DFT results

r²SCAN with half a core hole run on amorphous gallium zinc oxide with an atomic Ga:Zn ratio of 5:1, O atom (neighbours Ga at 1.89 Å (which has 4 O), Ga at 1.92 Å (5 O), Ga at 1.94 Å (5 O)), defect-free, quenched sample 7, 1 eV broadening, energy scale calibrated to ZnO's measured peak (remark: not checked against measurements; a learned potential made the glass) finished: σ_peak (O K-edge absorption, 1st of 3 peaks) = 1.15 Mb, peak absorption cross section at the oxygen K edge (2nd peak out of 3) = 1.03 Mb, oxygen K-edge X-ray absorption cross section at peak 3 of 3 = 0.54 Mb
r²SCAN with a full core hole run on amorphous 1:1:2 indium-gallium-zinc oxide, O atom (neighbours Zn at 1.95 Å (which has 4 O), Ga at 1.98 Å (5 O), Zn at 2.08 Å (4 O), In at 2.48 Å (6 O)), defect-free, quenched sample 6, 1 eV broadening, energy scale calibrated to ZnO's measured peak (remark: not checked against measurements; a learned potential made the glass) finished: σ_peak (O K-edge absorption, 1st of 2 peaks) = 1.27 Mb, peak absorption cross section at the oxygen K edge (2nd peak out of 2) = 0.40 Mb
r²SCAN with half a core hole run on low-density non-crystalline InGaZnO4 (mass density 4.75 g/cm³), O atom (of a hydroxyl; neighbours Ga at 1.87 Å (which has 4 O), In at 2.19 Å (6 O), In at 2.60 Å (5 O); H at 0.993 Å; 0.99 Å from the defect) at interstitial H (charge +1; as a hydroxyl; nearest metals Ga at 2.3 Å, Ga at 2.6 Å, In at 2.7 Å, Ga at 2.9 Å and Ga at 3.1 Å), 1 eV broadening, energy scale calibrated to ZnO's measured peak (remark: not checked against measurements; a learned potential made the glass; includes a lasting rearrangement of the glass) finished: σ_peak (O K-edge absorption, 1st of 3 peaks) = 0.62 Mb, peak absorption cross section at the oxygen K edge (2nd peak out of 3) = 0.93 Mb, oxygen K-edge X-ray absorption cross section at peak 3 of 3 = 1.61 Mb
LAK with a full core hole on r²SCAN geometries run on amorphous 1:4:1 indium-gallium-zinc oxide, mean spectrum of 8 random O atoms, defect-free, quenched sample 8, 1 eV broadening, energy scale calibrated to ZnO's measured peak (remark: not checked against measurements; a learned potential made the glass) finished: σ_peak (O K-edge absorption, 1st of 2 peaks) = 1.03 Mb, peak absorption cross section at the oxygen K edge (2nd peak out of 2) = 0.86 Mb
r²SCAN with a full core hole run on amorphous indium zinc oxide with an atomic In:Zn ratio of 1:1, O atom (of a hydroxyl; neighbours In at 2.07 Å (which has 5 O), In at 2.30 Å (6 O), In at 2.47 Å (6 O); H at 1.010 Å; 1.01 Å from the defect) at interstitial H (charge +1; as a hydroxyl; nearest metals In at 2.6 Å, Zn at 2.6 Å, In at 2.6 Å, In at 2.7 Å and In at 3.2 Å), 1 eV broadening, energy scale calibrated to ZnO's measured peak (remark: not checked against measurements; a learned potential made the glass) finished: σ_peak (O K-edge absorption, 1st of 3 peaks) = 0.79 Mb, peak absorption cross section at the oxygen K edge (2nd peak out of 3) = 1.15 Mb, oxygen K-edge X-ray absorption cross section at peak 3 of 3 = 0.89 Mb
r²SCAN with a full core hole run on amorphous gallium zinc oxide with an atomic Ga:Zn ratio of 2:1, O atom (neighbours Ga at 1.79 Å (which has 4 O), Ga at 1.82 Å (4 O), Zn at 2.10 Å (5 O); 3.01 Å from the defect) at an O vacancy (charge +2; the missing O was bonded to 3 Ga; nearest metals Ga at 2.0 Å, Ga at 2.5 Å, Ga at 3.1 Å, Ga at 3.5 Å and Ga at 3.5 Å), 1 eV broadening, energy scale calibrated to ZnO's measured peak (remark: not checked against measurements; a learned potential made the glass) finished: σ_peak (O K-edge absorption, 1st of 3 peaks) = 0.96 Mb, peak absorption cross section at the oxygen K edge (2nd peak out of 3) = 0.88 Mb, oxygen K-edge X-ray absorption cross section at peak 3 of 3 = 0.34 Mb
LAK with a full core hole on r²SCAN geometries run on amorphous gallium zinc oxide with an atomic Ga:Zn ratio of 1:5, O atom (neighbours Zn at 1.95 Å (which has 4 O), Zn at 1.96 Å (4 O), Zn at 2.00 Å (4 O), Ga at 2.11 Å (5 O)), defect-free, quenched sample 3, 1 eV broadening, energy scale calibrated to ZnO's measured peak (remark: not checked against measurements; a learned potential made the glass) finished: σ_peak (O K-edge absorption, 1st of 2 peaks) = 1.15 Mb, peak absorption cross section at the oxygen K edge (2nd peak out of 2) = 0.49 Mb
r²SCAN with half a core hole run on amorphous gallium zinc oxide with an atomic Ga:Zn ratio of 1:2, O atom (neighbours Zn at 1.86 Å (which has 4 O), Zn at 1.88 Å (4 O), Zn at 1.91 Å (4 O)), defect-free, quenched sample 6, 1 eV broadening, energy scale calibrated to ZnO's measured peak (remark: not checked against measurements; a learned potential made the glass) finished: σ_peak (O K-edge absorption, 1st of 2 peaks) = 1.12 Mb, peak absorption cross section at the oxygen K edge (2nd peak out of 2) = 0.97 Mb
r²SCAN with a full core hole run on amorphous indium zinc oxide with an atomic In:Zn ratio of 5:1, O atom (neighbours In at 2.17 Å (which has 5 O), In at 2.19 Å (6 O), In at 2.26 Å (5 O), In at 2.28 Å (5 O)), defect-free, quenched sample 1, 1 eV broadening, energy scale calibrated to ZnO's measured peak (remark: not checked against measurements; a learned potential made the glass) finished: σ_peak (O K-edge absorption, 1st of 4 peaks) = 1.16 Mb, peak absorption cross section at the oxygen K edge (2nd peak out of 4) = 0.65 Mb, oxygen K-edge X-ray absorption cross section at peak 3 of 4 = 0.76 Mb, photoabsorption cross-section σ at O K-edge peak 4 of 4 = 0.36 Mb
r²SCAN with half a core hole run on amorphous indium zinc oxide with an atomic In:Zn ratio of 1:2, O atom (neighbours Zn at 1.95 Å (which has 4 O), Zn at 2.00 Å (4 O), In at 2.06 Å (6 O), In at 2.31 Å (5 O)), defect-free, quenched sample 1, 1 eV broadening, energy scale calibrated to ZnO's measured peak (remark: not checked against measurements; a learned potential made the glass) finished: σ_peak (O K-edge absorption, 1st of 2 peaks) = 0.77 Mb, peak absorption cross section at the oxygen K edge (2nd peak out of 2) = 1.19 Mb
r²SCAN with half a core hole run on amorphous indium gallium oxide with an atomic In:Ga ratio of 1:5, O atom (neighbours Ga at 1.84 Å (which has 5 O), Ga at 1.96 Å (5 O), Ga at 1.98 Å (5 O), Ga at 2.21 Å (5 O)), defect-free, quenched sample 8, 1 eV broadening, energy scale calibrated to ZnO's measured peak (remark: not checked against measurements; a learned potential made the glass) finished: σ_peak (O K-edge absorption, 1st of 3 peaks) = 0.96 Mb, peak absorption cross section at the oxygen K edge (2nd peak out of 3) = 1.01 Mb, oxygen K-edge X-ray absorption cross section at peak 3 of 3 = 0.96 Mb